Computed values

Compound  Space group  System  Functional  Remark  Result
HfAgCu  P4/mmm, #123  -  WC  -  calculated electronic band gap 0.00 eV
YAgSSe  P2$_{1}$, #4  P substituting for Se (P$_{\mathrm{Se}}$), 1 in 8  PBEsol  -  unit-cell edge length a 4.141 Å; cell parameter along the b axis 6.515 Å; lattice parameter c 6.556 Å; average distance from the dopant site to its 5 nearest neighbors 2.658 Å; atomic volume change ΔΩ/Ω$_{0}$ -0.507 %
(100) Zn$_{6}$S$_{5}$Se surface  C2, #5  11.5 Å film  PBEsol  -  electron affinity (EA) 3.74 eV
(10-11) Y$_{2}$Se$_{3}$ surface  R-3c, #167  5.9 Å film  PBEsol  -  E$_{vac}$ − E$_{VBM}$ 5.19 eV
(010) La$_{3}$RuSn surface  P2$_{1}$/m, #11  3.6 Å film  r2SCAN  doubtful: it includes the strain energy of another functional's geometry  surface energy per unit area 0.94 J m⁻²
CaYCuSTe$_{2}$  Cmcm, #63  Sr substituting for Ca (Sr$_{\mathrm{Ca}}$), 1 in 6  PET-OMat-S (machine-learned potential)  -  substitution energy -0.32 eV
Ti$_{4}$InSnC$_{2}$  P-6m2, #187  -  r2SCAN+SOC  doubtful: it includes the strain energy of another functional's geometry  E$_{form}$ -0.84 eV/atom
In$_{5}$Ga$_{2}$P$_{4}$As$_{3}$  Cm, #8  neutral In vacancy (V$_{\mathrm{In}}$) (site 2 of 5), 42-atom cell, from the pure elements  SevenNet-l3i5 (machine-learned potential)  -  formation energy 2.23 eV
TaMoFe4  P-3m1  -  HISS  -  calculated electronic band gap 0.00 eV
Rh$_{2}$InP  Pmmn, #59  -  HSE06  doubtful: it includes the strain energy of another functional's geometry  E$_{form}$ -0.86 eV/atom
BaCaPdAg  C2, #5  -  r2SCAN  -  density of states N(E) averaged over approximately E$_{F}$ ± 0.4 eV 0.468 states/eV per atom; G$_{Hill}$ 15.50 GPa; VRH Young's modulus 40.50 GPa; polycrystalline Poisson's ratio ν (Hill average) 0.307; longitudinal acoustic velocity (polycrystalline average) 3.155 km/s; transverse sound velocity v$_{t}$ of the polycrystalline aggregate 1.666 km/s
CrB-type TaB  -  Nb substituting for Ta (Nb$_{\mathrm{Ta}}$), 25% Nb  HISS+SOC  -  density of states N(E) averaged over approximately E$_{F}$ ± 0.4 eV 0.171 states/eV per atom
Bi$_{4}$Sb$_{2}$S$_{2}$Te$_{7}$  P1, #1  two-dimensional structure, 1 layer  LDA  -  calculated electronic band gap 0.73 eV
C54 TiSi2  Fddd  Ce substituting for Ti, 1 in 12  PBEsol  -  unit-cell edge length a 4.817 Å; cell parameter along the b axis 8.255 Å; lattice parameter c 8.636 Å; average distance from the dopant site to its 10 nearest neighbors 2.811 Å; atomic volume change ΔΩ/Ω$_{0}$ 3.816 %
Y2IrRh3Ge4  C222  Si substituting for Ge (next to 1 Ge and 4 Rh), 1 in 12  r2SCAN+rVV10  -  substitution energy -0.60 eV
(010) Co$_{2}$AgCu$_{2}$Al$_{5}$ surface  Cm, #8  8.0 Å film  HSE06  -  E$_{vac}$ − E$_{F}$ 4.59 eV
MnFePt$_{2}$Ni$_{4}$  Pmm2, #25  -  r2SCAN  -  density of states N(E) averaged over approximately E$_{F}$ ± 0.4 eV 0.497 states/eV per atom; near-E$_{F}$ spin polarization -35.42 %; maximum local spin moment 3.913 μB
(11-20) InAl$_{4}$P$_{3}$Sb$_{2}$ surface  R3m, #160  6.2 Å film  sX-LDA  -  electron affinity (EA) 5.00 eV
(11-20) Ca$_{3}$SeC$_{3}$ surface  P-6m2, #187  8.1 Å film  sX-LDA  -  E$_{vac}$ − E$_{VBM}$ 3.40 eV
Hf$_{2}$ScPdCu$_{2}$Zn$_{3}$  Amm2, #38  -  PBEsol  doubtful  unit-cell edge length a 3.318 Å; cell parameter along the b axis 12.19 Å; lattice parameter c 7.053 Å; average bond length from Hf to its 13 closest atoms 2.915 Å
SiBiTe$_{3}$  -  neutral Si antisite on the Bi site (Si$_{\mathrm{Bi}}$) in a sheet, 30-atom cell  r2SCAN  -  distance between the outermost atomic planes 3.998 Å; average outward displacement of the defect's nearest neighbors -0.260 Å; displacement d$_{max}$ of the most displaced host atom 0.261 Å
In2Al5P2As5  Cm  -  r2SCAN+D4  -  calculated maximum gap around the Fermi energy 1.389 eV; calculated energy gap between occupied and unoccupied states 1.389 eV
ScTaAl$_{4}$  F-43m, #216  Hf substituting for Sc (Hf$_{\mathrm{Sc}}$), 1 in 4  PBEsol  -  substitution energy 0.12 eV
Ag4Au2Cu  Immm  -  PET-OMat-S (machine-learned potential)  -  mean atomic volume 17.0 A^3/atom
ZrTiGe$_{2}$Te$_{2}$  P4mm, #99  -  PET-MAD-S 1.6 (machine-learned potential)  -  K$_{0}$ 73 GPa
Ba$_{8}$Ir$_{4}$Al$_{3}$Ga  R3m, #160  -  HSE12s  -  calculated electronic band gap 0.00 eV
(010) Pb$_{5}$S$_{2}$SeTe$_{2}$ surface  C2/m, #12  8.7 Å film  LDA  doubtful: it includes the strain energy of another functional's geometry  surface energy per unit area 0.50 J m⁻²
In$_{2}$Al$_{3}$GaAs$_{4}$Sb$_{2}$  P1, #1  -  TASK  -  effective mass of electrons 0.11 m_e
CuHgO$_{2}$  C2/m, #12  -  r2SCAN  -  total magnetic moment per atom 0.25 μ_B/atom
Sr$_{3}$Co$_{2}$O$_{4}$Cl$_{2}$  -  thin film exposing the (101) face, about 8 Å thick, with Mn for the outermost Co  PBEsol  -  average nearest-neighbor distance 2.257 Å; distance between the outermost atomic planes 7.276 Å; shortest interatomic distance between a substituted site and the remainder of the film 1.944 Å
Al₆Cu₂CoIr  P3m1, trigonal  Au substituting for Ir (AuIr), substitution level 1/4  PBEsol  -  density of states N(E) averaged over approximately E$_{F}$ ± 0.4 eV 0.256 states/eV per atom
monoclinic WP$_{2}$  -  Sn substituting for W (Sn$_{\mathrm{W}}$), 1 in 12  PBEsol  -  density of states N(E) averaged over approximately E$_{F}$ ± 0.4 eV 0.339 states/eV per atom